Calculated properties

formula	space group	system	method	remark	result
LaFeAl4	Pmma	-	DFT-LDA	-	computed electronic band gap 0.00 eV
AlInGa2O6	P31	-	DFT (PBEsol)	-	electron effective mass 0.35 m_e
BaFe2Al9	P6/mmm	neutral B interstitial, 24-atom cell	DFT-LDA	-	D(E) averaged from about 0.4 eV below to about 0.4 eV above E_F 0.364 states/eV per atom
Pd5CuIn2	Pbam	-	SG4	-	D(E) averaged from about 0.4 eV below to about 0.4 eV above E_F 0.435 states/eV per atom
Rb2In2As2O	C2/m	-	HSE06 hybrid DFT	doubtful	hole effective mass (harmonic mean over directions) 0.500 m_e
fluorite-type PtSn2	-	Al-on-Pt substitution, 1-in-8 replacement	r2SCAN meta-GGA	doubtful	ΔE_sub 2.17 eV
YAuO	P4/nmm	(100)-oriented surface, thickness t = 7.6 Å	HSE06 hybrid DFT	-	computed electronic band gap 0.87 eV
CaBiO3	C2/c	neutral O vacancy (site 2 of 3), 40-atom cell	AM05	-	computed width of the largest electronic gap close to E_F 0.910 eV; computed HOMO-LUMO gap 0.910 eV
CaAg2S2	P-3m1	-	MS2	-	electron effective mass 0.18 m_e
In2Ge2O7	Fd-3m	Rh substituting for Ge, 1 in 8	r2SCAN meta-GGA	-	lattice parameter a 9.767 Å; average distance from the impurity site to the 6 nearest atoms 1.963 Å; relative change in volume per atom 0.894 %
RuPt4Pd3	I4/mmm	-	DFT (PBEsol)	-	elastic stiffness coefficient c33 341.7 GPa; elastic stiffness coefficient c44 113.9 GPa; polycrystalline Poisson's ratio ν (Hill average) 0.340; polycrystalline longitudinal sound velocity 4.766 km/s; speed of sound (shear waves, polycrystal) 2.346 km/s; Debye temperature from elastic wave velocities 320.9 K
MgAs2	-	(001) thin film, ~8 Å thick	DFT (PBEsol)	-	lattice parameter a 7.989 Å; unit-cell edge length b 9.770 Å; avg. NN distance r_NN 2.460 Å; thickness d from the bottommost to the topmost atom 6.812 Å